According to DFT (PBEsol), Ba2Mn2Ni2SbAs3 (space group C2, monoclinic) (remark: doubtful: the cell and its end members may not have kept one structure) has an energy of mixing from BaMnNiAs2 and BaMnNiSb2 in the I-4m2 structure of 12.39 meV/atom.